Simulation summary

| formula | space group | functional | width of hyperbolic range [eV] | mean interband ε2 from 800 to 2500 nm |
|---|---|---|---|---|
| Y3Ru2Ga4 | C2/m | r²SCAN | 0.00 | 37 |
| Sr3Ga8Al3 | Immm | r²SCAN | 0.00 | 42 |
| La3Mg5 | Cmmm | r²SCAN | 0.00 | 40 |
| BaCaNi3Ge2 | Pmma | r²SCAN | 0.00 | 31 |
| Ca2LaRu | Cmcm | r2SCAN+rVV10 | 0.00 | 27 |
| Y3Ag2In9 | Immm | r²SCAN | 0.00 | 44 |
| Mg3Pd2Sn | P4/mmm | r²SCAN | 0.00 | 39 |
| Y5AgAl4 | P4/mmm | r²SCAN | 0.00 | 28 |
| CaAu2Sn2 | P4/nmm | r²SCAN | 0.00 | 29 |
| Sc2Zn5In | Cmcm | r²SCAN | 0.00 | 44 |
| Sr3Cu2Zn9 | Immm | r²SCAN | 0.00 | 30 |
| Y2Cu3Sn6 | I4mm | r²SCAN | 0.00 | 42 |
| La5In4Ge | P4/mmm | r²SCAN | 0.00 | 39 |
| La3Y2NbN6 | C2/m | r²SCAN | 0.00 | 6.3 |
| Zr6PdIn | I4/mmm | r²SCAN | 0.00 | 51 |
| Ag7Zn2InSb2 | Cmmm | r²SCAN | 0.00 | 55 |
| La2Ag4Zn3 | Fmmm | r²SCAN | 0.00 | 43 |
| SrPdCu2 | Pmmn | r²SCAN | 0.00 | 25 |
| Sc4MgZnAl2 | R-3m | r²SCAN | 0.00 | 23 |
| CuIrTe4 | C2/m | r2SCAN+rVV10 | 0.00 | 38 |
| Sr2Pt4ZnAs3 | P-4m2 | r²SCAN | 0.00 | 20 |
| La4Pt2Au5 | P2/m | r²SCAN | 0.00 | 31 |
| WIr2Zn2 | Cmmm | r²SCAN | 0.00 | 27 |
| Y4BiAsTe2 | P2/m | r2SCAN+rVV10 | 0.00 | 5.9 |